Simulation summary

crystal, symmetry, case, theory, average distance from each atom to its closest neighbor [Å], extent of the slab's atomic coordinates along the surface normal [Å], shortest nearest-neighbor distance [Å]
IrO₂, #136, "(100) facet, film 9.1 angstroms in thickness", DFT (PBE), 1.963, 8.772, 1.952